{"formula": "(11-20) GdTlSe2 surface", "sg": "R-3m", "case": "4.1-Å-thick slab", "xc": "GGA-PBEsol", "largest local magnetic moment (spin contribution) [μ_B]": 6.946}
{"formula": "KNdW2O8", "sg": "C2/m", "xc": "OFR2", "largest local magnetic moment (spin contribution) [μ_B]": 2.230}
{"formula": "Pt6Pd6S23Cl", "sg": "Cm", "xc": "rVV10", "largest local magnetic moment (spin contribution) [μ_B]": 0.154}
{"formula": "CrVMoO7", "sg": "P-1", "xc": "r²SCAN", "largest local magnetic moment (spin contribution) [μ_B]": 2.441}
{"formula": "(010) NaMn3O6 surface", "sg": "C2/m", "case": "4.2-Å-thick slab", "xc": "r²SCAN", "largest local magnetic moment (spin contribution) [μ_B]": 2.923}
{"formula": "(110) UAu2Al2 surface", "sg": "Cmme", "case": "4.3-Å-thick slab", "xc": "rVV10", "remark": "not the ground state; doubtful: differences from other cells or methods may come from unequal k-meshes, smearings or other settings", "largest local magnetic moment (spin contribution) [μ_B]": 2.463}
{"formula": "(001) K2IrO4 surface", "sg": "C2/m", "case": "5.8-Å-thick slab", "xc": "r2SCAN+D3(BJ)", "largest local magnetic moment (spin contribution) [μ_B]": 0.399}
{"formula": "CaCuPtO4", "sg": "Imma", "xc": "r²SCAN", "largest local magnetic moment (spin contribution) [μ_B]": 0.613}